DFT results

- C40 NbSi2 [P6_222]: DFT (r2SCAN) phonon energy at 50% accumulation of the 77 K electrical resistivity 23 meV
- orthorhombic intermetallic BaPt2Al5 [Immm]: PBEsol with spin–orbit coupling phonon energy at 50% accumulation of the 77 K electrical resistivity 12 meV
- orthorhombic intermetallic MgPd2 [Pnma]: DFT (r2SCAN) phonon energy at 50% accumulation of the 77 K electrical resistivity 12 meV
- tetragonal BaPd2P2 (barium palladium phosphide) [P4/mmm]: DFT (r2SCAN) phonon energy at 50% accumulation of the 77 K electrical resistivity 10 meV
- monoclinic Sc2RuSi2 (scandium ruthenium silicide) [C2/m]: DFT (r2SCAN) phonon energy at 50% accumulation of the 77 K electrical resistivity 18 meV
- hexagonal La5Sb3Br [P6_3/mcm]: DFT (r2SCAN) phonon energy at 50% accumulation of the 77 K electrical resistivity 11 meV
- Zr3Al [Pm-3m]: DFT (r2SCAN) phonon energy at 50% accumulation of the 77 K electrical resistivity 16 meV
- MoAlB MAB phase [Cmcm]: DFT (r2SCAN) phonon energy at 50% accumulation of the 77 K electrical resistivity 21 meV
- tetragonal intermetallic Ni2ZnAl [P4/mmm]: DFT (r2SCAN) phonon energy at 50% accumulation of the 77 K electrical resistivity 13 meV
- orthorhombic Y3SiTe2 [Immm]: PBEsol with spin–orbit coupling phonon energy at 50% accumulation of the 77 K electrical resistivity 12 meV
- tetragonal La2NiPt3Si4 (lanthanum nickel platinum silicide) [P-4m2]: PBEsol with spin–orbit coupling phonon energy at 50% accumulation of the 77 K electrical resistivity 9.0 meV
- rock-salt ScBi [Fm-3m]: DFT (r2SCAN) phonon energy at 50% accumulation of the 77 K electrical resistivity 9.8 meV
- ScNiSi3 [Cmmm]: DFT (r2SCAN) phonon energy at 50% accumulation of the 77 K electrical resistivity 20 meV
- tetragonal Pt5PbSi (platinum lead silicide) [P4/mmm]: DFT (r2SCAN) phonon energy at 50% accumulation of the 77 K electrical resistivity 8.4 meV
- α-Ce [Fm-3m]: DFT (r2SCAN) phonon energy at 50% accumulation of the 77 K electrical resistivity 9.7 meV
- cubic V6SnSb (vanadium tin antimonide) [Pm-3]: PBEsol with spin–orbit coupling phonon energy at 50% accumulation of the 77 K electrical resistivity 12 meV
- Ti6Ge5 [Ibam]: DFT (r2SCAN) phonon energy at 50% accumulation of the 77 K electrical resistivity 17 meV
- orthorhombic CaLaAgSi3 (calcium lanthanum silver silicide) [Fmmm]: DFT (r2SCAN) phonon energy at 50% accumulation of the 77 K electrical resistivity 14 meV
- orthorhombic intermetallic TaNbPt2 [Cmmm]: DFT (r2SCAN) phonon energy at 50% accumulation of the 77 K electrical resistivity 15 meV
- tetragonal ZrTiAs (zirconium titanium arsenide) [I4/mmm]: DFT (r2SCAN) phonon energy at 50% accumulation of the 77 K electrical resistivity 19 meV
- orthorhombic intermetallic Cu7Ag [Pmmm]: DFT (r2SCAN) phonon energy at 50% accumulation of the 77 K electrical resistivity 16 meV
- orthorhombic intermetallic ZrZnGaAl [Pmmm]: DFT (r2SCAN) phonon energy at 50% accumulation of the 77 K electrical resistivity 18 meV
- orthorhombic Zr3ZnO (zirconium zinc oxide) [Cmcm]: DFT (r2SCAN) phonon energy at 50% accumulation of the 77 K electrical resistivity 15 meV
- tetragonal intermetallic MgTa3Ru4 [I4/mmm]: DFT (r2SCAN) phonon energy at 50% accumulation of the 77 K electrical resistivity 16 meV